Q: What does ωB97X-D3(BJ) give for the pre-reactive complex in the gas-phase reaction of ZrCl4 with (CH3)2NNH2 forming Zr(CH3N(CH3)NH)Cl3 and HCl (S = 0)?
A: The hydrogen–chlorine distance for the bond that the reaction forms is 2.80 angstrom and the Mayer bond order of the new H–Cl bond made by the reaction is 0.00.

Q: What does ωB97X-D3(BJ) give for the saddle point for the gas-phase Hf(NH2)Cl3 + NH3 → Hf(NH2)2Cl2 + HCl protonolysis reaction (singlet pathway)?
A: The length of the forming H–Cl bond is 1.29 angstrom and the Mayer bond order between the bond-forming H and Cl atoms is 0.95.

Task: estimate the ωB97X-D3(BJ) result for the saddle point for the gas-phase YCl3 + HCOOH → Y(HCOO)Cl2 + HCl protonolysis reaction (singlet pathway).
Answer: length of the forming H–Cl bond 1.39 angstrom and Mayer bond order between the bond-forming H and Cl atoms 0.72

Task: estimate the ωB97X-D3(BJ) result for the first-order saddle point for MoOCl3 + HN(CH3)2 -> MoO(N(CH3)2)Cl2 + HCl in the gas phase (protolysis step) (doublet reaction channel).
Answer: length of the forming H–Cl bond 1.35 angstrom and Mayer bond order between the bond-forming H and Cl atoms 0.80

Q: What does ωB97X-D3(BJ) give for the saddle point for the gas-phase Nb(CH3)3Cl2 + CH3OH → Nb(CH3O)(CH3)3Cl + HCl protonolysis reaction (singlet pathway)?
A: The length of the forming H–Cl bond is 1.50 angstrom and the Mayer bond order between the bond-forming H and Cl atoms is 0.60.

Task: estimate the ωB97X-D3(BJ) result for the pre-reactive complex in the gas-phase reaction of RhCl(PF3)2 with (CH3)2NNH2 forming Rh(CH3N(CH3)NH)(PF3)2 and HCl (S = 0).
Answer: hydrogen–chlorine distance for the bond that the reaction forms 2.58 angstrom and Mayer bond order of the new H–Cl bond made by the reaction 0.04

Q: What does ωB97X-D3(BJ) give for the product complex of the gas-phase protolysis NiClI + HI → NiI2 + HCl (triplet)?
A: The hydrogen–chlorine distance for the bond that the reaction forms is 1.29 angstrom and the Mayer bond order of the new H–Cl bond made by the reaction is 0.93.

Task: estimate the ωB97X-D3(BJ) result for the saddle point for the gas-phase RuCl3F + HF → RuCl2F2 + HCl protonolysis reaction (singlet pathway) (remark: spin-contaminated).
Answer: length of the forming H–Cl bond 1.48 angstrom and Mayer bond order between the bond-forming H and Cl atoms 0.58

Q: What does ωB97X-D3(BJ) give for the gas-phase reaction of CrO2Cl2 with (CH3)3CNH2 giving CrO2((CH3)3CNH)Cl and HCl?
A: The new H–Cl bond length in the second product is 1.28 angstrom and the Mayer's bond order for the new hydrogen-chlorine bond in the second-listed product is 0.99.

Task: estimate the ωB97X-D3(BJ) result for the transition state of the gas-phase protolysis Zr(OH)3Cl + H2O → Zr(OH)4 + HCl (singlet path).
Answer: length of the forming H–Cl bond 1.40 angstrom and Mayer bond order between the bond-forming H and Cl atoms 0.72

Task: estimate the ωB97X-D3(BJ) result for the saddle point for the gas-phase HfCl4 + HBr → HfBrCl3 + HCl protonolysis reaction (singlet pathway).
Answer: length of the forming H–Cl bond 1.55 angstrom and Mayer bond order between the bond-forming H and Cl atoms 0.46

Task: estimate the ωB97X-D3(BJ) result for the saddle point for the gas-phase SiHCl2NH2 + NH3 → SiHCl(NH2)2 + HCl protonolysis reaction (singlet pathway).
Answer: length of the forming H–Cl bond 1.66 angstrom and Mayer bond order between the bond-forming H and Cl atoms 0.48

Q: What does ωB97X-D3(BJ) give for the saddle point for the gas-phase TaCl3I2 + HI → TaCl2I3 + HCl protonolysis reaction (singlet pathway)?
A: The length of the forming H–Cl bond is 1.63 angstrom and the Mayer bond order between the bond-forming H and Cl atoms is 0.36.

Task: estimate the ωB97X-V result for the saddle point for the gas-phase RuCl2(CO)3 + CH3OH → Ru(CH3O)Cl(CO)3 + HCl protonolysis reaction (singlet pathway).
Answer: length of the forming H–Cl bond 1.30 angstrom and Mayer bond order between the bond-forming H and Cl atoms 0.91

Task: estimate the ωB97X-D3(BJ) result for the entrance-channel complex of the gas-phase CoCl2 + SiHCl3 → Co(SiCl3)Cl + HCl silylation (spin multiplicity 4).
Answer: hydrogen–chlorine distance for the bond that the reaction forms 3.10 angstrom and Mayer bond order of the new H–Cl bond made by the reaction 0.00

Q: What does ωB97X-D3(BJ) give for the reactant complex of the gas-phase protolysis AlCl3 + CH3C(O)OH → Al(CH3C(O)O)Cl2 + HCl (singlet)?
A: The hydrogen–chlorine distance for the bond that the reaction forms is 2.03 angstrom and the Mayer bond order of the new H–Cl bond made by the reaction is 0.18.